{"compound": "4H-carborundum", "space_group": "P63mc", "system": "Si_i defect, 4H polytype, charge +3, spin 1/2, about C3v symmetry, nucleus: Si with 4 C at 1.83 to 2.06 Å and 1 Si at 2.36 Å, 2.36 Å from the atom with the most spin, mean of 3 alike", "method": "r2SCAN on HSE06 geometries", "remark": "this charge is never the stable one; the isotropic part lacks core polarization", "²⁹Si isotropic hyperfine coupling constant [MHz]": -47.4, "b(²⁹Si) (A∥ = a + 2b) [MHz]": 0.85}